DFT (r2SCAN) run on ordered ZrIn0.5Al0.5 in P4/mmm, #123, neutral Al vacancy (V_Al), 32-atom cell, from the pure elements finished: E_form = 2.96 eV
PET-OMAD-S (machine-learned potential) run on Al1 Pt2 Sr1 Ti1 in I-4m2, #119, neutral Al vacancy (V_Al), 25-atom cell, from the pure elements finished: E_form = 2.50 eV
PET-OMAD-S (machine-learned potential) run on Ir2Cu3Al3 in P3m1, neutral Al vacancy (6-fold site), 32-atom cell, from the pure elements finished: E_form = 1.79 eV
r2SCAN+D3(BJ)-ATM run on Au1 Ba2 P1 in R-3m, #166, neutral interstitial H atom (H_i), 28-atom cell, from the pure elements (remark: doubtful) finished: E_form = -0.14 eV
DFT (PBEsol) run on Ba1 F5 Ti1 in C2/c, #15, neutral interstitial H atom (H_i), 42-atom cell, from the pure elements finished: E_form = 0.50 eV
DFT (r2SCAN) run on Rh5 Ru1 Y6 in Cmmm, #65, neutral Y-on-Rh antisite defect (Y_Rh) (site 1 of 3), 36-atom cell, from the pure elements finished: E_form = 3.08 eV
SCAN+rVV10 run on Ga8 N3 P3 Sb2 in Pm, #6, neutral interstitial Li atom (Li_i), 32-atom cell, from the pure elements (remark: doubtful: it includes the strain energy of another functional's geometry) finished: E_form = -0.90 eV
DFT (PBEsol) run on Sc3InGaN5 in R3m, neutral N vacancy (site 4 of 5), 40-atom cell, from the pure elements finished: E_form = 2.41 eV
PBEsol+D3(BJ) run on SrCa3Zn2 in P4mm, neutral Sr vacancy, 24-atom cell, from the pure elements (remark: doubtful: it includes the strain energy of another functional's geometry) finished: E_form = 1.96 eV
MACE-MPA-0 (machine-learned potential) run on Hf4Ti2CN5 in P1, neutral C-on-N antisite (site 3 of 5), 24-atom cell, from the pure elements finished: E_form = 1.44 eV
vdW-DF-cx run on Al2 Cu2 Pt1 Rh1 Ti2 in P-4m2, #115, neutral Cu vacancy (V_Cu) (site 1 of 2), 32-atom cell, from the pure elements (remark: doubtful: it includes the strain energy of another functional's geometry) finished: E_form = 0.62 eV
PET-OMat-S (machine-learned potential) run on Nb4InSiC2 in P-6m2, neutral Nb vacancy (site 2 of 2), 32-atom cell, from the pure elements finished: E_form = 3.20 eV
MS0 run on Mg1 Pt3 in I4/mmm, #139, neutral Mg vacancy (V_Mg), 32-atom cell, Mg-rich (remark: doubtful: it includes the strain energy of another functional's geometry) finished: E_form = 3.51 eV
hybrid DFT (HSE06) run on P1 Ru1 Ta1 in Pnma, #62, neutral Ru-on-Ta antisite defect (Ru_Ta), 24-atom cell, from the pure elements (remark: doubtful: it includes the strain energy of another functional's geometry) finished: E_form = 1.43 eV
hybrid DFT (HSE06) run on ordered Cs0.5K0.5InI2 in P2/m, #10, neutral K-on-In antisite defect (K_In) (site 2 of 2), 32-atom cell, from the pure elements (remark: doubtful: it includes the strain energy of another functional's geometry) finished: E_form = -2.27 eV
DFT (r2SCAN) run on In4 N3 P1 in Pm, #6, neutral P self-interstitial (P_i), 32-atom cell, from the pure elements finished: E_form = 2.20 eV